{"formula": "InAl3N4", "sg": "Amm2", "case": "-2.4% uniaxial strain along [100], other dimensions held", "xc": "HSE", "calculated energy gap [eV]": 3.2}
{"formula": "NaIrSe₂", "sg": "P3̄m1, #164", "xc": "WC", "remark": "doubtful: it includes the strain energy of another functional's geometry", "formation energy [eV per atom]": -0.6}